When ZnO (F-43m, No. 216) (-2% biaxial strain in the (111) plane) is calculated with PET-MAD-S 1.6 (machine-learned potential), the energy relative to the unstrained structure is 7.648 meV atom⁻¹ and the average in-plane stress (tensile positive) is -5.107 GPa.
When PbSiGe2 (P3m1) (+0.75% biaxial strain in the (0001) plane) is calculated with DFT-r2SCAN (remark: doubtful: it includes the strain energy of another functional's geometry), the energy relative to the unstrained structure is 3.444 meV atom⁻¹.
We ran GFN1-xTB (tight binding) on 4H-SiC (+1.5% biaxial strain in the (0001) plane) and found that its energy relative to the unstrained structure is 7.588 meV atom⁻¹ and its average in-plane stress (tensile positive) is 7.006 GPa.
When Hg<sub>6</sub>S<sub>2</sub>SeTe<sub>3</sub> (Cm, No. 8) (+2% biaxial strain in the (001) plane) is calculated with MACE-MPA-0+D3(BJ) (machine-learned potential), the energy relative to the unstrained structure is 3.183 meV atom⁻¹ and the average in-plane stress (tensile positive) is 0.837 GPa.
We ran rigid-ion Morse (force field) on Mg3ZnO4 (Pm-3m) (-1.6% biaxial strain in the (001) plane) and found that its energy relative to the unstrained structure is 5.315 meV atom⁻¹ and its average in-plane stress (tensile positive) is -5.908 GPa.
We ran DFT-PBEsol on PTaO<sub>4</sub> (Cmmm, No. 65) (+2% uniaxial strain along [010]) and found that its energy relative to the unstrained structure is 8.118 meV atom⁻¹ and its tension-positive uniaxial stress is 13.61 GPa.
When LaCuS<sub>2</sub> (P2<sub>1</sub>/c, No. 14) (+2% uniaxial strain along [010], other dimensions held) is calculated with SevenNet-0 (machine-learned potential), the energy relative to the unstrained structure is 2.537 meV atom⁻¹ and the tension-positive uniaxial stress is 1.792 GPa.
When SnSi2O6 (C2) (-2.4% biaxial strain in the (001) plane) is calculated with DFT-PBEsol, the energy relative to the unstrained structure is 4.212 meV atom⁻¹ and the average in-plane stress (tensile positive) is -1.513 GPa.
When ordered In<sub>0.5</sub>Sc<sub>0.5</sub>N (P3m1, No. 156) (+1% uniaxial strain along [1-100]) is calculated with MACE-MPA-0+D3(BJ) (machine-learned potential), the energy relative to the unstrained structure is 0.569 meV atom⁻¹ and the tension-positive uniaxial stress is 1.235 GPa.
When epsilon-TaN (P-62m, No. 189) (-1.6% uniaxial strain along [0001]) is calculated with MACE-MPA-0 (machine-learned potential), the energy relative to the unstrained structure is 3.316 meV atom⁻¹ and the tension-positive uniaxial stress is -5.971 GPa.
We ran PBE+D3 on AlSb (F-43m) (-1.5% biaxial strain in the (001) plane) and found that its energy relative to the unstrained structure is 3.630 meV atom⁻¹ and its average in-plane stress (tensile positive) is -1.316 GPa.
When HfWTi2O8 (Pm) (-3% uniaxial strain along [100]) is calculated with SevenNet-0 (machine-learned potential), the energy relative to the unstrained structure is 3.555 meV atom⁻¹ and the tension-positive uniaxial stress is -3.213 GPa.
We ran DFT-PBE on InCu<sub>3</sub>O<sub>2</sub> (P2, No. 3) (+2.4% uniaxial strain along [100], other dimensions held) and found that its energy relative to the unstrained structure is 1.785 meV atom⁻¹ and its tension-positive uniaxial stress is 1.731 GPa.
We ran MACE-MPA-0 (machine-learned potential) on ScTaO<sub>4</sub> (Pnc2, No. 30) (+1.6% uniaxial strain along [001]) and found that its energy relative to the unstrained structure is 1.488 meV atom⁻¹ and its tension-positive uniaxial stress is 2.508 GPa.
We ran PET-OMAD-S (machine-learned potential) on hcp Ag (P6<sub>3</sub>/mmc, No. 194) (+1% uniaxial strain along [0001], other dimensions held) and found that its energy relative to the unstrained structure is 0.986 meV atom⁻¹ and its tension-positive uniaxial stress is 1.900 GPa.
We ran PET-OMat-S (machine-learned potential) on GaAl<sub>6</sub>As<sub>5</sub>Sb<sub>2</sub> (R3m, No. 160) (-0.8% biaxial strain in the (0001) plane) and found that its energy relative to the unstrained structure is 1.394 meV atom⁻¹ and its average in-plane stress (tensile positive) is -1.092 GPa.
When NiMoP<sub>2</sub> (P6<sub>3</sub>/mmc, No. 194) (+1.2% uniaxial strain along [0001]) is calculated with MACE-MPA-0 (machine-learned potential), the energy relative to the unstrained structure is 1.416 meV atom⁻¹ and the tension-positive uniaxial stress is 2.799 GPa.
When ordered Sn<sub>0.5</sub>Si<sub>0.5</sub>O<sub>2</sub> (Cmmm, No. 65) (-1% uniaxial strain along [100]) is calculated with DFT-PBE, the energy relative to the unstrained structure is 1.331 meV atom⁻¹ and the tension-positive uniaxial stress is -3.855 GPa.
When ordered WS<sub>0.75</sub>Se<sub>0.5</sub>Te<sub>0.75</sub> (Pm, No. 6) (+1.5% biaxial strain in the (001) plane) is calculated with rev-vdW-DF2, the energy relative to the unstrained structure is 6.187 meV atom⁻¹ and the average in-plane stress (tensile positive) is 2.881 GPa.
When PtPdSi<sub>2</sub> (Pmc2<sub>1</sub>, No. 26) (-1% biaxial strain in the (001) plane) is calculated with SevenNet-0 (machine-learned potential), the energy relative to the unstrained structure is 1.582 meV atom⁻¹ and the average in-plane stress (tensile positive) is -1.651 GPa.
When SrAuBi (P6<sub>3</sub>/mmc, No. 194) (-1% biaxial strain in the (10-10) plane) is calculated with SevenNet-l3i5 (machine-learned potential), the energy relative to the unstrained structure is 0.824 meV atom⁻¹ and the average in-plane stress (tensile positive) is -0.427 GPa.
When CoNiSi<sub>4</sub> (P4/mmm, No. 123) (+2% biaxial strain in the (001) plane) is calculated with MACE-MPA-0 (machine-learned potential), the energy relative to the unstrained structure is 6.089 meV atom⁻¹ and the average in-plane stress (tensile positive) is 3.692 GPa.
When CuMnO<sub>2</sub> (P-1, No. 2) (+1.5% biaxial strain in the (001) plane) is calculated with MACE-MPA-0 (machine-learned potential), the energy relative to the unstrained structure is 2.901 meV atom⁻¹ and the average in-plane stress (tensile positive) is 2.470 GPa.
We ran DFT-PBE on wurtzite AlAs (+0.75% uniaxial strain along [1-100]) and found that its energy relative to the unstrained structure is 0.422 meV atom⁻¹ and its tension-positive uniaxial stress is 0.775 GPa.
We ran DFT-PBEsol on MnFePtNi (Pmmm, No. 47) (-2.4% biaxial strain in the (001) plane, other dimensions held) (remark: doubtful) and found that its energy relative to the unstrained structure is 20.82 meV atom⁻¹.
When ScFeRh (Imma, No. 74) (-3% biaxial strain in the (001) plane) is calculated with DFT-PBE (remark: doubtful), the energy relative to the unstrained structure is 19.22 meV atom⁻¹.
When Sn2GeSi (Pmm2) (+3% biaxial strain in the (001) plane) is calculated with DFT-PBEsol, the energy relative to the unstrained structure is 12.65 meV atom⁻¹ and the average in-plane stress (tensile positive) is 2.434 GPa.
We ran DFT-PBE on B1 YN (-1.5% uniaxial strain along [110]) and found that its energy relative to the unstrained structure is 3.337 meV atom⁻¹ and its tension-positive uniaxial stress is -4.589 GPa.
When ordered SrHf<sub>0.5</sub>Ti<sub>0.5</sub>O<sub>3</sub> (I4/m, No. 87) (+2.4% biaxial strain in the (110) plane) is calculated with DFT-PBEsol (remark: doubtful), the energy relative to the unstrained structure is 16.16 meV atom⁻¹.
We ran DFT-PBEsol on PdNiIn<sub>3</sub> (P3m1, No. 156) (+0.75% uniaxial strain along [0001]) (remark: doubtful) and found that its energy relative to the unstrained structure is 0.501 meV atom⁻¹.
We ran CHGNet 0.3.0 (machine-learned potential) on ordered Si<sub>0.5</sub>Ge<sub>0.5</sub>C<sub>7</sub> (Imm2, No. 44) (-0.75% biaxial strain in the (100) plane) and found that its energy relative to the unstrained structure is 1.802 meV atom⁻¹ and its average in-plane stress (tensile positive) is -5.659 GPa.
When LaLuY2O6 (Pm) (-3% uniaxial strain along [010]) is calculated with DFT-r2SCAN, the energy relative to the unstrained structure is 3.451 meV atom⁻¹ and the tension-positive uniaxial stress is -2.797 GPa.